Simulation summary

amorphous oxide of In and Ga in the atomic ratio 1:2, O atom (bonded to 2 In and 1 Ga; to 3 In and 1 Ga without the defect; 3.66 Å from the defect) at interstitial H (charge -1; as a hydroxyl; nearest metals Ga at 2.5 Å, Ga at 2.6 Å, In at 2.7 Å, In at 3.2 Å and Ga at 3.2 Å) / HSE06 on r2SCAN geometries (remark: such values missed their lab check; a learned potential made the glass; metals trap two of the electrons, and in HSE06 such forms are almost never as stable as charge +1) / NQCC C_Q for ¹⁷O: 5.70 MHz
ferroelectric o-phase (Pca21) Hf₀.₅Zr₀.₅O₂ (001) layer between two grounded W (110) contacts, 8 cation planes thick, ordered alloy, bcc W strained to fit the film, abrupt single-domain model, polarization counted from cubic fluorite, with Hf in place of all the outermost cations at its top interface, polarized toward the top interface / r2SCAN+rVV10 (remark: not checked against measurements) / zero-field out-of-plane polarisation of the structure at the film centre, referenced to the cubic fluorite phase: 58.4 μC cm⁻² / electric displacement field (D) at the film midplane: 59.6 μC cm⁻² / out-of-plane strain at the film center relative to bulk with the same in-plane lattice parameters: -0.2 % / mean bulk cation–anion polar displacement along the out-of-plane direction: 0.29 Å
Al(CH₃)₂F* on Al-terminated NiAl(100) / detailed balance with unit sticking on r2SCAN+rVV10//rev-vdW-DF2 (remark: the same calculation in rev-vdW-DF2 missed its lab check on binding energies; some starts fell apart, so it may be short-lived) / log10 of the thermal desorption rate constant k_des in s⁻¹ at 200 °C: -3.6 / log10 of the thermal desorption rate constant k_des in s⁻¹ at 300 °C: -0.1 / log10 of the thermal desorption rate constant k_des in s⁻¹ at 400 °C: 2.4
amorphous oxide of In and Ga in the atomic ratio 1:1, In atom (bonded to 5 O; 2.60 Å from the defect) at interstitial H (charge +1; as a hydroxyl; nearest metals Ga at 2.5 Å, In at 2.6 Å, Ga at 2.6 Å, Ga at 2.7 Å and In at 2.8 Å) / r2SCAN meta-GGA (remark: such values missed their lab check, which had only other elements; a learned potential made the glass; includes a lasting rearrangement of the glass) / quadrupole coupling constant C_Q of ¹¹⁵In: -148 MHz / EFG asymmetry parameter η: 0.85
the reaction Ta((CH3)3CN)(N(CH3)2)2(NH2)* → Ta((CH3)3CN)(N(CH3)2)2(NH)* + H* on N-terminated ε-TaN(10-11) / rev-vdW-DF2 / q_Bader(ads) at the TS: -0.60 e / zero-point energy correction to the forward activation energy: -0.18 eV
3C-SiC (F-43m) containing 1.5×10²¹ cm⁻³ of substitutional Zn_Si (3.12% of the Si sublattice), neutral dopants on a regular lattice, r2SCAN cell of the dopant-free crystal, SOC off / TASK on r2SCAN geometries (remark: not checked against measurements; its carriers are neither clearly free nor bound) / magnetic moment per impurity atom: 2 μ_B / local spin moment m_Zn: 0.18 μ_B / magnetic moment on the neighbours of Zn: 0.68 μ_B
hydroxylated anatase TiO2(001), with 4.7 terminal OH per nm², surface Ti atom (bonded to 5 O, and to Cl of the adsorbate; 1.6 Å below the adsorbate-free surface's top heavy atom; one of 2 alike) beside intact adsorbed TiCl4, coverage 0.78 per nm² / HSE06 ΔSCF on r2SCAN+rVV10 geometries (remark: its lab check passed, but had no case like this; the real surface's full reconstruction is left out; its calibration, in a metal, may not carry over; a bond of the surface opens; less sure for a transition metal in a compound) / Ti 2p3/2 BE (vs. E_vac of the adsorbate-free surface, one-point calibration to experiment): 463.62 eV
O vacancy near the Al₂O₃/Ga-terminated GaAs(001) interface, 0.1 Å into the amorphous Al2O3 from interface 1, the upper cation-terminated (001) face of GaAs against Al2O3 / HSE06 hybrid DFT (remark: one site in one model; a metastable level; includes a wider rearrangement of the stack; this method missed its lab check) / ε(+1/0) − E_VBM, GaAs: 0.98 eV
perovskite SrHfO3 with 2 Bi for Sr and 1 Sr vacancy in 8 formula units, lowest arrangement found, stress-free, space group Pm, pseudocubic axes a ≤ b ≤ c, single domain at 0 K and fixed strain / DFT-LDA (remark: not checked against measurements; the cell is polar, so this may be a frozen ferroelectric's response) / ε_r along a between E = −1 and +1 MV/cm: 40.8 / field-induced polarization along a at 1 MV/cm: 3.52 μC cm⁻² / dielectric energy density under a field of 1 MV/cm applied along a: 1.76 J/cm³
the reaction CH3NH* → CH3* + NH* on Al-terminated Ni2Al3(10-11) / optB88-vdW//rev-vdW-DF2 (remark: not checked against measurements) / reaction energy with each species adsorbed separately: -0.82 eV
amorphous In-Ga-Zn oxide (In:Ga:Zn = 2:3:1), O atom (neighbours Ga at 1.85 Å (which has 4 O), Ga at 1.86 Å (4 O), Zn at 2.01 Å (4 O)), defect-free, quenched sample 5 / r2SCAN ΔSCF (remark: not checked against measurements; a learned potential made the glass) / ΔE_B(O 1s) with respect to the pristine-film O average: 0.09 eV
β-Ga2O3 (space group C2/m), N on O's site next to S on O's site, charge 0, spin 1/2, on the O site with 3 Ga at a mean 1.91 Å and the O site with 3 Ga at a mean 1.87 Å, about C1 symmetry, nucleus: N with 3 Ga at 1.86 to 1.94 Å, part of the defect and with the most spin / HSE06 hybrid DFT (remark: this charge is never the stable one) / net p-electron spin within the atom's projector augmented-wave sphere: 0.567 electrons
Ta₂O₅ in non-crystalline form, reaction Ta-O + H2S → Ta-SH + H-O of one molecule with one Ta-O bond, at one 1.94 Å Ta–O bond picked for a low product, with the attacked Ta bonded to 6 O, and the leaving O to 2 Ta at 133° to the bond, with the molecule next to it before reaction / r2SCAN+rVV10 (remark: a learned potential made the glass; other bonds change too) / distance between the attacked Ta and the leaving O: 1.95 Å / distance between the attacked Ta and the S of the molecule: 3.63 Å / distance between the S of the molecule and the transferred H: 1.35 Å / leaving O–transferred H separation: 3.82 Å
SnSSe-on-GaSe bilayer, AbbA BaC stacked, with the SnSSe layer ordered S-Sn-Se upward, site order bottom to top, uppercase = anion, coherently strained layers / rev-vdW-DF2 (remark: not checked against measurements; sensitive to the choice of valence shells) / interlayer spacing d (between the facing atomic planes): 3.072 Å
Rh (rhodium) (space group Fm3̄m), I randomly substituted for Rh, defect-to-lattice-site ratio 2.9:100, frozen ions, orientationally averaged / LDA + Kubo-Greenwood on PBEsol geometries / ρ_0: 12.7 μΩ cm / specific residual resistivity of the defects ρ_0/c: 4.4 μΩ cm per % of sites
Cu substituting for Al at the Σ5 (310)[001] symmetric tilt grain boundary in θ-CuAl2, 2.2 solute atoms/nm² / LAK + Landauer transport (remark: the same calculation in r2SCAN missed its lab check on pure metals' clean boundaries; may include another fault beside the boundary; may not be converged) / added area-specific resistance vs. the undoped boundary: 0.061 fΩ m² / ASR (area-specific resistance): 0.585 fΩ m² / mean electron reflection probability: 34.7 % / G/A (Landauer): 0.5931 ×10¹⁵ S/m²
amorphous oxide of In and Zn in the atomic ratio 2:1, O atom (bonded to 3 In and 1 Zn at 1.96 to 2.44 Å), pristine, quenched model 3 / HSE06 on r2SCAN geometries (remark: such values missed their lab check; a learned potential made the glass; the sign means little, as η is near 1) / NQCC C_Q for ¹⁷O: -3.38 MHz
dissociation of adsorbed CH₃C(CH₂)OH into adsorbed CH₃C(CH)OH and H on the Al/Ru-terminated RuAl(110) surface / harmonic transition-state theory on r2SCAN+rVV10//rev-vdW-DF2 (remark: the same calculation in rev-vdW-DF2 missed its lab check on barriers; the slab's lower magnetic state isn't used) / log10(k_1/s⁻¹), forward step, T = 200 °C: 12.6 / log10(k_1/s⁻¹), forward step, T = 300 °C: 12.7 / log10(k_1/s⁻¹), forward step, T = 400 °C: 12.8 / log10 of the reverse rate coefficient in s⁻¹ per surface site at 300 °C, for unit coverages of the reacting species: 7.0 / log10 of the fraction of gas-phase collisions with the surface that lead to reaction at 300 °C: 0.0
free-standing Hf₀.₅Zr₀.₅O₂ slab (parent phase: monoclinic P21/c, orientation: (011), cation layers: 8), Hf planes alternating with Zr planes, HCl coverage: 3 per 38 Å² cell on each face / r2SCAN+rVV10 (remark: not checked against measurements; some molecules are loosely bound and turn easily; sensitive to the arrangement of H) / average Bader charge on the cations of cation plane 1, counting from the surface of higher vacuum energy: 2.62 e / average Bader charge on the cations of cation plane 2, counting from the surface of higher vacuum energy: 2.67 e / average Bader charge on the cations of cation plane 3, counting from the surface of higher vacuum energy: 2.66 e / average Bader charge on the cations of cation plane 4, counting from the surface of higher vacuum energy: 2.66 e / average Bader charge on the cations of cation plane 5, counting from the surface of higher vacuum energy: 2.66 e / average Bader charge on the cations of cation plane 6, counting from the surface of higher vacuum energy: 2.66 e
clean Cu(100), Si atom (in H8NSi3; bonded to 3 H and N, and to Cu of the surface) of reacted trisilylamine (split into H8NSi3 (on Cu) and H (on Cu)), surface concentration Γ = 0.99 nm⁻² / PBEsol ΔSCF on r2SCAN+rVV10 geometries (remark: its lab check passed, but had no case like this; other products may be lower) / Si 2p3/2 binding energy (referenced to the Fermi level, calibrated to one measured line): 100.96 eV
Cu-Be compound CuBe (space group Pm3̄m), (111) cleavage, 3.78 Å × 6.54 Å simulation cell, separated along a stepped cut / RPBE on rescaled r2SCAN geometries (remark: not checked against measurements) / relaxed W_sep (two-surface total, lowest-energy r2SCAN geometry found): 3.71 J/m²
zinc blende gallium phosphide (space group F4̄3m), silver incorporated on the gallium sublattice (Ag(Ga)) / r2SCAN meta-GGA / Q_Bader(Ag), q = 0: 0.17 e / Q_Bader(Ag), q = -2: 0.09 e
amorphous oxide of Ga and Zn in the atomic ratio 5:1, Ga atom (neighbours O at 1.82, 1.83, 1.86 and 1.89 Å; nearest metal Ga at 2.90 Å; 4.24 Å from the defect) at an O vacancy with one H 2.5 Å away (charge 0; as H on metal; the missing O was bonded to 2 Ga and 1 Zn; the metals nearest to the vacant site are Ga at 1.7 Å, Ga at 1.8 Å, Zn at 2.4 Å, Ga at 2.9 Å and Ga at 3.1 Å) / LAK on r2SCAN geometries (remark: a learned potential made the glass; this form is never the stable one in HSE06) / s-orbital spin population in the atom's PAW sphere: 0.001 electrons / α minus β p-electron population in the atom's PAW sphere: 0.002 electrons / local d spin magnetization in the PAW sphere: 0.001 electrons
hexagonal La₂O₃(0001) dosed from the pristine state to 5.8 adsorbed HF per nm², removal of one surface atom as H2O(g), 1.20 nm² supercell / r2SCAN+rVV10 (remark: not checked against measurements; a rebuilt layer, which a real surface needn't reach; an upper bound) / removal energy at the easiest site found, with any ligands taken from the surface: 2.52 eV
ZrB₂ (zirconium diboride) (space group P6/mmm), rhenium incorporated on the zirconium sublattice (Re(Zr)), chemical-potential range limited by precipitation of the pure elements or by vacancies forming spontaneously, without other compounds as competing phases / optB86b-vdW on r2SCAN geometries (remark: not checked against measurements; may not be converged with the cell's size) / heat of solution of bulk rhenium at the Zr-rich limit: 3.94 eV / heat of solution of bulk rhenium at the B-rich limit: 0.78 eV
Al(CH₃)ClI* on Al-terminated D0₂₃ (tI16) ZrAl₃(110) / optB88-vdW//rev-vdW-DF2 (remark: the same calculation in rev-vdW-DF2 missed its lab check on binding energies; some starts fell apart, so it may be short-lived) / ΔG of adsorption at 200 °C and a pressure of 10 Pa, harmonic adsorbate model: -0.64 eV / ΔG of adsorption at 300 °C and a pressure of 10 Pa, harmonic adsorbate model: -0.37 eV / ΔG of adsorption at 400 °C and a pressure of 10 Pa, harmonic adsorbate model: -0.10 eV
[Pt(HSO₄)(H₂O)₃]+ in aqueous media, square planar, singlet, ligand bound by 1 sulfuryl O, protonated at sulfuryl O; ligand, in any protonation state: sulfate / B3LYP-D4/C-PCM with no outer waters / highest harmonic vibrational frequency: 3755 cm-1
GaN(10-10), with one OH on each top Ga and one H on each top N, after replacing 4.1 OH per nm² by Br, 0.99 nm² cell / RPBE//r2SCAN+rVV10 / ΔE_vac vs. the unmodified surface (referenced to the potential deep in the slab): 0.75 eV
alpha-quartz GeO2 (space group P3121), Y on Ge's site next to a vacancy of O, charge 0, spin 1/2, about C1 symmetry, nucleus: Ge with 3 O at 1.77 to 1.82 Å, with the most spin / HSE06 hybrid DFT (remark: this charge is never the stable one; the isotropic part lacks core polarization) / smallest-magnitude principal value of the ⁷³Ge hyperfine tensor: -682 MHz / ⁷³Ge A-tensor principal component (second largest in magnitude): -682 MHz / ⁷³Ge principal hyperfine coupling constant (largest in magnitude): -745 MHz
clean TiN(100) surface, one impact of a neutral 5 eV Cl atom, normal incidence, on a line 1.08 Å from N at the top and 1.12 Å from Ti 0.2 Å below the top, slab at 0 K, depth measured down from the highest host atom, negative above it / r2SCAN molecular dynamics (remark: one trajectory, not a mean) / kinetic energy carried by the projectile 91.7 fs into the trajectory: 2.77 eV / kinetic energy carried by the projectile 107.9 fs into the trajectory: 2.34 eV / kinetic energy carried by the projectile 128.3 fs into the trajectory: 1.81 eV / kinetic energy carried by the projectile 150.7 fs into the trajectory: 1.45 eV / kinetic energy carried by the projectile 173.1 fs into the trajectory: 1.24 eV
amorphous InGaZnO4 (cooled at 3 K/ps), O atom (bonded to 2 In and 1 Zn at 1.87 to 2.10 Å), defect-free, quenched sample 6 / r2SCAN meta-GGA (remark: such values missed their lab check; a learned potential made the glass) / NQCC C_Q for ¹⁷O: 3.54 MHz / EFG asymmetry parameter η: 0.32
CoAl (cobalt aluminide) (space group Pm3̄m), migration of the bromine interstitial, highest saddle point for 3D diffusion, Br coordinated by 2 Co and 3 Al, host Al displaced from lattice sites / r2SCAN meta-GGA (remark: run without spin, though r2SCAN would give the crystal moments) / ħω of Br (softer of two modes perpendicular to the path, fixed host): 39 meV / ħω of Br (stiffer of two modes perpendicular to the path, fixed host): 44 meV